We ran r²SCAN+rVV10 on AlTeI [Pnnm] and found that its magnetization M is 0.00 μB/atom. When Pd(AsF₆)₂ [P1̄] is calculated with r²SCAN+rVV10, the magnetization M is 0.00 μB/atom. We ran DFT-r2SCAN on a dilute Br dopant in zirconium tantalum carbide (Zr₂TaC₃) [I4/mmm] and found that its enthalpy of solution of Br substituting for C is 1.88 eV, its enthalpy of solution of Br substituting for C at the solubility limit is 3.95 eV and its change in supercell volume on replacing one carbon atom with bromine is 16.1 Å^3. We ran HSE06+D3 on Rb2Cd3SnP4 [P-3m1] and found that its calculated Eg (direct) is 0.98 eV, its calculated band gap with SOC is 0.95 eV, its ρ is 4.87 g/cm3 and its signed distance to the hull of all other phases (positive above) is -16 meV/atom.